According to r2SCAN+rVV10, a neutral Mo-site vacancy (site 3 of 3) in a sheet of NbMo$_{3}$S$_{8}$ (36-atom cell) has a vacuum work function of 6.05 eV.

According to r2SCAN, the (110) surface of MnCu2In (Fm-3m) (4.3 Å film) has a vacuum work function of 4.38 eV.

At the PBEsol level, the (11$\bar{2}$0) facet of Ti$_{4}$InC$_{2}$P (P$\bar{6}$m2, no. 187) (4.7 Å film) shows a vacuum work function of 3.95 eV.

According to PBEsol, the (101) facet of W$_{4}$Rh$_{5}$Zn (P4/mmm, no. 123) (10.9 Å film) has a vacuum work function of 4.38 eV.

According to PBEsol, a (10$\bar{1}$1)-oriented slab of Pd$_{7}$Ag$_{2}$ (about 11 Å thick ({311} on the underlying cubic axes), with Au for the outermost Ag) has a vacuum work function of 5.21 eV.

At the vdW-DF3-opt2 level, the (11$\bar{2}$0) facet of Sc$_{2}$InS (R3m, no. 160) (7.0 Å film) shows a vacuum work function of 3.37 eV.

At the HISS level, the (100) facet of TbRu2P2 (I4/mmm) (6.0 Å film) shows a vacuum work function of 4.15 eV.

At the r2SCAN level, the (100) facet of Sc$_{5}$PSe$_{4}$ (I4/m, no. 87) (12.8 Å film) shows a vacuum work function of 2.91 eV.